compound & case & functional & remark & log10 of net reaction events per site per second at 150 °C, disregarding competing reactions & log10 of net reaction events per site per second at 250 °C, disregarding competing reactions & log10 of net reaction events per site per second at 350 °C, disregarding competing reactions \\
\hline
a-SiO2 slab with 4.1 surface OH per nm² & reaction O-H* + Ru(EtCp)2 → O-Ru(EtCp)* + EtCpH (Ru(EtCp)2 = bis(ethylcyclopentadienyl)ruthenium) at a full inhibitor layer of CF3COOH (bound by CF3COOH + OH* → C2O2F3* + H2O; 3.4 per nm²), less one molecule per cell,, in-plane cell area 1.45 nm², pressure of the gas 10 Pa & transition-state theory on ωB97M-V//r2SCAN+rVV10 & not checked against measurements; an unconfirmed saddle; one patch of a glass that a learned potential made; the separated products may be too high; the slab has a lower form; with estimated vibrations & -27.1 & -22.6 & -19.5 \\
amorphous Si3N4 with 4.3×10¹⁴ cm⁻² NH2 and 4.3×10¹⁴ cm⁻² NH & reaction Ru(chd)(CO)3 → Ru(chd)(CO)2* + CO (Ru(chd)(CO)3 = tricarbonyl(1,3-cyclohexadiene)ruthenium) at a full inhibitor layer of butanal (bound by butanal → C4H8O*; 0.9 per nm²), in-plane cell area 1.16 nm², pressure of the gas 10 Pa & transition-state theory on r2SCAN+rVV10 & not checked against measurements; an unconfirmed saddle; its edge-sharing tetrahedra may be unusually reactive; one patch of a glass that a learned potential made; the slab has a lower form; with estimated vibrations & -11.2 & -9.3 & -7.9 \\
clean (110) surface of tungsten & reaction MoCp2H2 → MoH(C5H5)2* + H* (MoCp2H2 = bis(cyclopentadienyl)dihydridomolybdenum) at a full inhibitor layer of acetylacetone (enol) (bound by Hacac → C5H7O2* + ½ H2; 2.7 per nm²), less one molecule per cell,, in-plane cell area 1.48 nm², pressure of the gas 10 Pa & transition-state theory on optB88-vdW//r2SCAN+rVV10 & not checked against measurements; an unconfirmed saddle; assumes that the H is carried off; with estimated vibrations & 4.2 & 4.2 & 4.1 \\
bare Ru(0001) & reaction [C3H8N]* + HfCp(NMe2)3 → NMe2* + [C3H8N]Hf(C5H5)(NMe2)2* (HfCp(NMe2)3 = (cyclopentadienyl)tris(dimethylamido)hafnium) at a full inhibitor layer of trimethylamine (bound by NMe3 → C3H8N* + ½ H2; 3.2 per nm²), 1.57 nm² cell, gas at 10 Pa & transition-state theory on r2SCAN+rVV10 & not checked against measurements; an unconfirmed saddle; the product can fall back, so it assumes a further step that takes 1 s; with estimated vibrations & -26.1 & -25.0 & -24.3 \\